Simulation summary

With r²SCAN, we obtain for AlNiIrZr (F-43m) a ΔH_f of -0.82 eV atom⁻¹. Calculations on CaZn3Ta4N4O8 (P-42m) with GGA-PBEsol yield a ΔH_f of -1.66 eV atom⁻¹. Calculations on GaIn2P2As (Cm) with SCAN+rVV10 (remark: doubtful: it includes the strain energy of another functional's geometry) yield a ΔH_f of -0.33 eV atom⁻¹. With HSE06, we obtain for OsLaRa2O6 (Fm-3m) (remark: not the ground state; doubtful: it includes the strain energy of another functional's geometry) a ΔH_f of -2.43 eV atom⁻¹. Calculations on In2AuBaGe (I4mm) with r2SCAN+SOC yield a ΔH_f of -0.61 eV atom⁻¹. Calculations on α-magnesium silver antimonide with HSE06 yield a ΔH_f of -0.30 eV atom⁻¹. With PET-OMat-S (machine-learned potential), we obtain for CuCo6Ti5 (Immm) a ΔH_f of -0.35 eV atom⁻¹. With r²SCAN, we obtain for Al5In2P4Sb3 (Cm) a ΔH_f of -0.42 eV atom⁻¹.